Compound, Symmetry, System, Theory, Remark, Result
pentatitanium trisilicide (Ti₅Si₃), No. 193, V_Ti-V_Si divacancy, r²SCAN, this method missed its lab check on diffusion in compounds; uses lower magnetic states in which it wasn't relaxed, "migration barrier (in the basal plane) 2.02 eV; activation energy of diffusion, formation plus migration (in the basal plane, stoichiometric crystal at 300 °C) 6.36 eV; migration barrier (along c) 1.16 eV; activation energy of diffusion, formation plus migration (along c, stoichiometric crystal at 300 °C) 5.50 eV"
the Al adatom on Al/Pt-terminated fluorite PtAl2(110), -, ideal cut, r²SCAN, this method missed its lab check on pure metals' adatoms; this ideal face wouldn't be stable in equilibrium, migration barrier (along [-110]) 0.85 eV; migration barrier (across [-110]) 1.64 eV
nickel monoaluminide (NiAl), No. 221, "vacancy-assisted Cu migration, substitutional on the Ni site, paired with V_Ni", RPBE on r2SCAN geometries, not checked against measurements; an upper bound; activation energies built on it missed their lab check, migration barrier (in all three dimensions) 2.44 eV; top of the highest hop in which the guest moves (above the lowest guest-vacancy pair) 1.70 eV
diffusion of the interstitial O along the Σ5 (310)[001] symmetric tilt grain boundary in L12 Al3Sc, -, -, PBEsol, not checked against measurements, "migration barrier (along [001]) 0.64 eV; migration barrier (along [1-30]) 1.11 eV; migration barrier in the easiest direction minus the bulk's 0.21 eV; migration barrier in the easiest direction minus the bulk's, plus the segregation energy -0.64 eV"
ruthenium monosilicide (RuSi), No. 221, Si vacancy, RPBE, the same calculation in r2SCAN missed its lab check on diffusion in compounds, "migration barrier 1.77 eV; activation energy of diffusion, formation plus migration (stoichiometric crystal at 300 °C) 2.43 eV"
boron nitride (BN), No. 216, "migration of the Zn interstitial, path: the lowest for long-range travel, charge +2", r²SCAN, not checked against measurements, migration barrier 1.47 eV
4H-carborundum, -, "migration of the Zr interstitial, path: the lowest for long-range travel within one plane, charge +4", r²SCAN, not checked against measurements, migration barrier 1.86 eV; migration volume (positive if pressure raises the barrier) -0.8 Å³; slope of the migration barrier with tensile biaxial strain in the (001) plane 75 meV/%; slope of the migration barrier with tensile strain under uniaxial stress along [100] (minimum over orientations) -15 meV/%; slope of the migration barrier with tensile strain under uniaxial stress along [100] (maximum over orientations) 61 meV/%
titanium trialuminide (TiAl₃), No. 139, "vacancy-assisted Pt migration, substitutional on the Al site, paired with V_Al", PBEsol on r2SCAN geometries, not checked against measurements; an upper bound; activation energies built on it missed their lab check, migration barrier (within the (001) plane) 1.53 eV; upper bound on the migration barrier (in all three dimensions) 1.99 eV; top of the highest hop in which the guest moves (above the lowest guest-vacancy pair) 1.59 eV
Nb4N3, I4/mmm, "Al migration by the vacancy mechanism, on Nb's site, paired with a vacancy of Nb", PBEsol on r2SCAN geometries, not checked against measurements; activation energies built on it missed their lab check, migration barrier (within the (001) plane) 3.40 eV; upper bound on the migration barrier (in all three dimensions) 4.27 eV; top of the highest hop in which the guest moves (above the lowest guest-vacancy pair) 1.84 eV
titanium diboride (TiB₂), No. 191, "V(Ti) migration, host-atom diffusion", optB86b-vdW on r2SCAN geometries, not checked against measurements; activation energies built on it missed their lab check, migration barrier (within the (001) plane) 5.98 eV; upper bound on the migration barrier (in all three dimensions) 8.54 eV
Nb2N, P-31m, W migration by the interstitial mechanism, r²SCAN, "not checked against measurements; a lower, disordered structure isn't counted; a lower path may be missing", migration barrier (within the (001) plane) 1.27 eV; upper bound on the migration barrier (in all three dimensions) 1.44 eV; solution energy at the highest saddle (against bulk W) 8.85 eV
zinc-blende gallium monoarsenide, -, "migration of the P interstitial, path: the lowest for long-range travel, charge +1", HSE06, -, migration barrier 0.72 eV
zinc-blende SiGe, F-43m, "He migration by the interstitial mechanism, an ordered alloy, path: the lowest for long-range travel, charge 0", HSE06, not checked against measurements, migration barrier 0.70 eV
Cu₂Al₃, No. 164, Al vacancy, r²SCAN, this method missed its lab check on diffusion in compounds; its lowest form is Cu vacancy plus Cu on Al's site, "migration barrier (in the basal plane) 0.90 eV; activation energy of diffusion, formation plus migration (in the basal plane, stoichiometric crystal at 300 °C) 1.29 eV; migration barrier counted from the lowest metastable state on its path (in the basal plane) 0.80 eV; migration barrier (along c) 0.91 eV; activation energy of diffusion, formation plus migration (along c, stoichiometric crystal at 300 °C) 1.30 eV; migration barrier counted from the lowest metastable state on its path (along c) 0.82 eV"
rhodium vacancy defect at the (001)-oriented surface of MnP-type RhSi terminated by silicon atoms, -, "non-reconstructed surface, lowest-γ termination", RPBE, the same calculation in r2SCAN missed its lab check on pure metals' adatoms; a lower path may exist; may depend on the cell's size; this ideal face wouldn't be stable in equilibrium, migration barrier (along [010]) 0.82 eV; migration barrier (across [010]) 1.10 eV
tungsten monocarbide (WC), No. 187, migration of the Na interstitial, RPBE on r2SCAN geometries, not checked against measurements, migration barrier (along [001]) 1.79 eV; migration barrier (in all three dimensions) 1.79 eV; solution energy at the highest saddle (against bulk Na) 13.48 eV